When CF5NS2 (#2) is calculated with r2SCAN, the computed energy band gap is 3.8 eV.
When Cs2LiFeCl6 (#225) is calculated with r2SCAN (remark: not the ground state), the unit-cell edge length a is 10.13 Å, the volumetric mass density is 3.461 g/cm3 and the average nearest-neighbor distance ⟨dNN⟩ is 2.668 Å.
We ran PBEsol on MnRh2WO8 (#10) (remark: doubtful: it relaxed to a cell whose proportions differ from the given one's by over 8%) and found that its formation energy per atom is -1.5 eV per atom.
We ran SCAN on V6CrGe (#200) and found that its formation energy per atom is -0.2 eV per atom.
We ran rVV10 on C7H6N4Te3 (#2) and found that its volume per atom is 14 Å^3/atom.
When Ti5C4O (#166) is calculated with PBEsol (remark: without LO-TO splitting), the highest optical phonon frequency at Γ is 709 1/cm.
We ran HSE06 on AuRhO2 (#166) (+1.8% shear strain between [1-100] and [0001]) and found that its median optical transition energy E_med is 5.433 eV, its elastic strain energy is 0.450 meV atom⁻¹ and its shearing stress is 0.629 GPa.
When MgB2S4 (#87) is calculated with r2SCAN, the unit-cell edge length a is 6.851 Å, the cell parameter along the c axis is 5.191 Å, the volumetric mass density is 2.374 g/cm3 and the average nearest-neighbor distance ⟨dNN⟩ is 2.019 Å.
When La2TaNbO8 (C2) (-1.6% biaxial strain in the (100) plane) is calculated with HSE06, the unit-cell edge length a is 7.219 Å, the lattice parameter b is 11.30 Å, the cell parameter along the c axis is 5.078 Å, the volumetric mass density is 6.970 g/cm3, the average nearest-neighbor distance ⟨dNN⟩ is 1.974 Å and the min. O–1NN distance is 1.839 Å.
When Sc3HfN4 (#65) (-2% uniaxial strain along [001]) is calculated with PBEsol, the volume per atom is 11 Å^3/atom.
When ZrMo3Se2Te6 (#156) is calculated with r2SCAN+rVV10, the volume per atom is 26 Å^3/atom.
We ran LDA on S2As2O9 (#14) (at 2 GPa) (remark: doubtful: the result may have an error that comes from the set-up or the analysis) and found that its conduction-band effective mass is 1.65 mₑ.